First-principles data

Formula  Symmetry  Case  Method  Remark  Result
MgHgZn2Se4 (magnesium mercury zinc selenide)  I-42m, tetragonal  missing Hg atom  r2SCAN+rVV10 with HSE06 band edges  further charges may be stable  emission width at 300 K (electron capture at charge -1) 0.38 eV
CsLa2CuSe4 (cesium lanthanum copper selenide)  Cmcm, orthorhombic  (001) face, top layer a half-occupied layer of CsCuSe, then Se, from the bulk band edges  hybrid DFT (HSE06)  -  electron affinity 3.20 eV
scheelite zirconium germanate  -  substitutional Ho impurity at the Zr site  r2SCAN with HSE06 band edges  further charges may be stable  emission width at 300 K (electron capture at charge 0) 0.66 eV
Ba-Pt compound Ba2Pt  P-3m1, trigonal  -  r2SCAN+rVV10  -  calculated band gap 0.00 eV
Mg3N2  Ia-3  Mg vacancy, in the growth that favours it most  r2SCAN with HSE06 band edges  -  formation energy with Fermi level at valence band top (charge +4) 2.90 eV; formation energy with Fermi level at valence band top (charge +3) 3.14 eV; formation energy with Fermi level at valence band top (charge +2) 3.94 eV; formation energy with Fermi level at valence band top (charge 0) 4.63 eV; formation energy with Fermi level at valence band top (charge -1) 5.78 eV; formation energy with Fermi level at valence band top (charge -2) 7.44 eV
MgB2C2  Cmce, orthorhombic  substitutional P impurity at the C site, 8f site at (0, 0.08, 0.77), most favorable growth conditions for the defect  r2SCAN with HSE06 band edges  -  formation energy with Fermi level at valence band top (charge +1) 1.36 eV; formation energy with Fermi level at valence band top (charge 0) 3.13 eV; formation energy with Fermi level at valence band top (charge -1) 5.47 eV
PdMo6Te6  C2  -  r2SCAN+rVV10  -  layer spacing in the crystal 8.04 Å; shortest contact between layers 3.87 Å
ilmenite nickel(II) titanate (0001)  -  top layer Ni, then 3 O  r2SCAN+U  -  empty surface states below conduction bottom 0.56 eV; tensile surface stress averaged over directions -1.8 N/m